First-principles data

Formula & Space group & Theory & Result & experimental value \\
\hline
tetragonal DyPaNi$_{2}$B$_{8}$ & I4/mmm & r²SCAN & density 8.25 g/cm³; energy above competing phases 3 meV/atom; states at Fermi level 0.45 per eV per atom & - \\
Ge3TeSe2 & Pnma & r2SCAN+rVV10 & density 5.49 g/cm³; energy above competing phases 48 meV/atom; cohesive energy 3.48 eV/atom & - \\
tetragonal GeSi$_{4}$Se$_{4}$S$_{2}$ & I-4m2 & r²SCAN & density 3.20 g/cm³; energy above competing phases 50 meV/atom; cohesive energy 3.95 eV/atom & - \\
orthorhombic PtAu$_{2}$O$_{6}$ & Pnnm & r²SCAN & density 11.01 g/cm³; cohesive energy 3.35 eV/atom; states at Fermi level 0.387 per eV per atom & - \\
orthorhombic palladium(IV) oxide (PdO$_{2}$) & Pbcn & r2SCAN+rVV10 & density 7.40 g/cm³; energy above competing phases 20 meV/atom; cohesive energy 3.87 eV/atom & PdO2 (rutile, P42/mnm): density = 7.44 g/cm³ (powder, pycnometric) \\
rhombohedral Ta$_{2}$V$_{4}$O$_{9}$ & R-3c & r2SCAN+U & density 7.27 g/cm³ & - \\
tetragonal KNaCaCuO$_{2}$ & I-4m2 & r²SCAN & density 3.24 g/cm³; energy above competing phases 342 meV/atom; cohesive energy 3.63 eV/atom; states at Fermi level 0.30 per eV per atom & - \\
tetragonal RbNaAl$_{2}$Te$_{4}$ & P4/nbm & r2SCAN+rVV10 & density 4.45 g/cm³; energy above competing phases 18 meV/atom; cohesive energy 3.30 eV/atom & - \\
monoclinic La$_{2}$HfTiO$_{4}$N$_{2}$ & P2$_{1}$ & r²SCAN & density 7.54 g/cm³; energy above competing phases 17 meV/atom; cohesive energy 7.03 eV/atom & - \\
rhombohedral TbBiO$_{3}$ & R3c & HSE & density 8.32 g/cm³; energy above competing phases 72 meV/atom & - \\
tetragonal PdIBr & P4$_{1}$2$_{1}$2 & r²SCAN & density 5.59 g/cm³; energy above competing phases -3 meV/atom; cohesive energy 2.59 eV/atom & - \\
cubic ThRhSb & F-43m & r²SCAN & density 10.07 g/cm³; energy above competing phases -118 meV/atom; cohesive energy 5.82 eV/atom & - \\